First-principles data

compound  space group  system  functional  calculated smallest valence-to-conduction band gap at the same k-point [eV]  hole effective mass mh* harmonically averaged over directions [m0]
Al₅AsGaP₅  Pmm2, orthorhombic  +4.5% [001]/[010] shear strain  HSE12s  1.986  0.330